Calculated properties

Ni4GaSi [Pmc21] was studied in r2SCAN meta-GGA, where its elastic constant (C11) equals 329 GPa, its elastic constant (C12) equals 167 GPa, its elastic constant (C13) equals 144 GPa, its elastic constant (C22) equals 337 GPa, its elastic constant (C23) equals 123 GPa and its elastic constant (C33) equals 292 GPa. Within r2SCAN meta-GGA, K3BS3O12 [Ibca] is found to have an elastic constant (C11) of 53.8 GPa, an elastic constant (C12) of 13.0 GPa, an elastic constant (C13) of 16.1 GPa, an elastic constant (C22) of 59.0 GPa, an elastic constant (C23) of 17.2 GPa and an elastic constant (C33) of 53.7 GPa. orthorhombic CaPtGaSn [Cmc2_1, no. 36] was studied in r2SCAN meta-GGA, where its elastic constant (C44) equals 44.6 GPa, its elastic constant (C55) equals 68.6 GPa and its elastic constant (C66) equals 38.7 GPa. Within r2SCAN+U, monoclinic Bi2CoGaO6 [Cm, no. 8] is found to have an elastic constant (C11) of 160 GPa, an elastic constant (C12) of 103 GPa, an elastic constant (C13) of 53.8 GPa, an elastic constant (C22) of 189 GPa, an elastic constant (C23) of 58.8 GPa and an elastic constant (C33) of 111 GPa. Within r2SCAN meta-GGA, arsenopyrite-type FeSbS is found to have an elastic constant (C46) of -20.8 GPa. Within r2SCAN meta-GGA, monoclinic Ag4ZnGa5 [C2/m, no. 12] is found to have an elastic constant (C46) of 0.7 GPa. Within r2SCAN+rVV10, monoclinic La6SiAs2Te3 [C2/m, no. 12] is found to have an elastic constant (C44) of 65.6 GPa, an elastic constant (C55) of 30.5 GPa, an elastic constant (C66) of 25.2 GPa, an elastic constant (C15) of 19.2 GPa, an elastic constant (C25) of -10.6 GPa and an elastic constant (C35) of -8.2 GPa. triclinic GaSe2 [P1, no. 1] was studied in r2SCAN+rVV10, where its elastic constant (C11) equals 90.6 GPa, its elastic constant (C12) equals 8.2 GPa, its elastic constant (C13) equals 18.1 GPa, its elastic constant (C22) equals 53.3 GPa, its elastic constant (C23) equals 16.6 GPa and its elastic constant (C33) equals 55.2 GPa. triclinic Ba2Mn2TiSi2O9(PO4) [P-1, no. 2] was studied in r2SCAN+U, where its elastic constant (C45) equals -0.7 GPa, its elastic constant (C46) equals 6.9 GPa and its elastic constant (C56) equals 10.2 GPa. monoclinic NaGa(NH2)4 [P2_1/c, no. 14] was studied in r2SCAN+rVV10, where its elastic constant (C46) equals -1.2 GPa. RbH2PO4·H2O [P21/c] was studied in r2SCAN meta-GGA, where its elastic constant (C46) equals 0.7 GPa. Within r2SCAN meta-GGA, ZnGaF6 [R-3] is found to have an elastic constant (C15) of -1.3 GPa. monoclinic Ag2AuZn2 [C2/m, no. 12] was studied in r2SCAN meta-GGA (remark: elastically unstable), where its elastic constant (C46) equals 16.6 GPa. Within r2SCAN+U, monoclinic AgNi(CO3)2 [C2/c, no. 15] is found to have an elastic constant (C44) of 29.3 GPa, an elastic constant (C55) of 51.1 GPa, an elastic constant (C66) of 38.2 GPa, an elastic constant (C15) of 23.7 GPa, an elastic constant (C25) of 12.7 GPa and an elastic constant (C35) of 45.1 GPa. triclinic C14H14N2NiO5S2 [P-1, no. 2] was studied in r2SCAN+rVV10, where its elastic constant (C11) equals 23.6 GPa, its elastic constant (C12) equals 10.0 GPa, its elastic constant (C13) equals 10.8 GPa, its elastic constant (C22) equals 27.4 GPa, its elastic constant (C23) equals 16.2 GPa and its elastic constant (C33) equals 21.2 GPa. Within r2SCAN meta-GGA, ZnGeN2 [P21/c] is found to have an elastic constant (C11) of 244 GPa, an elastic constant (C12) of 113 GPa, an elastic constant (C13) of 98.3 GPa, an elastic constant (C22) of 274 GPa, an elastic constant (C23) of 130 GPa and an elastic constant (C33) of 333 GPa. triclinic Y4MgCr3O12 [P-1, no. 2] was studied in r2SCAN+U, where its elastic constant (C11) equals 307 GPa, its elastic constant (C12) equals 146 GPa, its elastic constant (C13) equals 119 GPa, its elastic constant (C22) equals 317 GPa, its elastic constant (C23) equals 126 GPa and its elastic constant (C33) equals 325 GPa. Within r2SCAN+U, orthorhombic CaYFe2O6 [Pmn2_1, no. 31] is found to have an elastic constant (C11) of 308 GPa, an elastic constant (C12) of 110 GPa, an elastic constant (C13) of 114 GPa, an elastic constant (C22) of 250 GPa, an elastic constant (C23) of 119 GPa and an elastic constant (C33) of 274 GPa. hexagonal TiCo3B2 [P6/mmm, no. 191] was studied in r2SCAN meta-GGA, where its elastic constant (C11) equals 439 GPa, its elastic constant (C12) equals 112 GPa, its elastic constant (C13) equals 212 GPa, its elastic constant (C33) equals 405 GPa and its elastic constant (C44) equals 186 GPa. CsCrCl3 [C2/c] was studied in r2SCAN+U+rVV10, where its elastic constant (C11) equals 35.6 GPa, its elastic constant (C12) equals 13.6 GPa, its elastic constant (C13) equals 8.0 GPa, its elastic constant (C22) equals 37.3 GPa, its elastic constant (C23) equals 7.8 GPa and its elastic constant (C33) equals 43.4 GPa. orthorhombic Mg3Au2Ga2 [Cmmm, no. 65] was studied in r2SCAN meta-GGA (remark: elastically unstable), where its elastic constant (C44) equals -9.7 GPa, its elastic constant (C55) equals 33.7 GPa and its elastic constant (C66) equals 34.6 GPa. hexagonal YbHg3 [P6_3/mmc, no. 194] was studied in r2SCAN meta-GGA, where its elastic constant (C11) equals 64.4 GPa, its elastic constant (C12) equals 47.7 GPa, its elastic constant (C13) equals 36.9 GPa, its elastic constant (C33) equals 82.7 GPa and its elastic constant (C44) equals 15.3 GPa. orthorhombic LaY2Mg [Immm, no. 71] was studied in r2SCAN meta-GGA, where its elastic constant (C11) equals 60.4 GPa, its elastic constant (C12) equals 28.1 GPa, its elastic constant (C13) equals 23.7 GPa, its elastic constant (C22) equals 76.4 GPa, its elastic constant (C23) equals 9.8 GPa and its elastic constant (C33) equals 65.9 GPa. rhombohedral LuAu3Al7 [R-3c, no. 167] was studied in r2SCAN meta-GGA, where its elastic constant (C11) equals 182 GPa, its elastic constant (C12) equals 77.6 GPa, its elastic constant (C13) equals 71.4 GPa, its elastic constant (C33) equals 239 GPa, its elastic constant (C44) equals 80.6 GPa and its elastic constant (C14) equals -1.9 GPa. AuSb2S2 [P21/m] was studied in r2SCAN+rVV10, where its elastic constant (C44) equals 29.6 GPa, its elastic constant (C55) equals 7.4 GPa, its elastic constant (C66) equals 12.7 GPa, its elastic constant (C15) equals 3.4 GPa, its elastic constant (C25) equals 12.3 GPa and its elastic constant (C35) equals 13.5 GPa. Within r2SCAN meta-GGA, monoclinic La8CoAl2 [C2/m, no. 12] is found to have an elastic constant (C44) of 16.4 GPa, an elastic constant (C55) of 20.8 GPa, an elastic constant (C66) of 19.8 GPa, an elastic constant (C15) of -5.0 GPa, an elastic constant (C25) of 6.3 GPa and an elastic constant (C35) of -0.8 GPa. monoclinic Ba8IrPt2Ag [P2/m, no. 10] was studied in r2SCAN meta-GGA, where its elastic constant (C11) equals 30.7 GPa, its elastic constant (C12) equals 14.3 GPa, its elastic constant (C13) equals 18.6 GPa, its elastic constant (C22) equals 35.6 GPa, its elastic constant (C23) equals 17.5 GPa and its elastic constant (C33) equals 31.3 GPa. Within r2SCAN meta-GGA, La2CoRu [P21/m] is found to have an elastic constant (C46) of -2.2 GPa. orthorhombic LiY2Ti2O5S2 [Immm, no. 71] was studied in r2SCAN meta-GGA, where its elastic constant (C44) equals 82.2 GPa, its elastic constant (C55) equals 45.9 GPa and its elastic constant (C66) equals 89.1 GPa. monoclinic Sr7Mn4O15 [P2_1/c, no. 14] was studied in r2SCAN+U, where its elastic constant (C11) equals 238 GPa, its elastic constant (C12) equals 72.3 GPa, its elastic constant (C13) equals 79.4 GPa, its elastic constant (C22) equals 200 GPa, its elastic constant (C23) equals 63.3 GPa and its elastic constant (C33) equals 202 GPa. Within r2SCAN+rVV10, orthorhombic BaNiBi2 [Cmcm, no. 63] is found to have an elastic constant (C11) of 75.8 GPa, an elastic constant (C12) of 34.9 GPa, an elastic constant (C13) of 44.1 GPa, an elastic constant (C22) of 92.4 GPa, an elastic constant (C23) of 41.3 GPa and an elastic constant (C33) of 90.7 GPa. Within r2SCAN+rVV10, monoclinic Ba2PdP3 [P2_1/c, no. 14] is found to have an elastic constant (C11) of 86.3 GPa, an elastic constant (C12) of 40.3 GPa, an elastic constant (C13) of 35.0 GPa, an elastic constant (C22) of 144 GPa, an elastic constant (C23) of 39.4 GPa and an elastic constant (C33) of 89.5 GPa.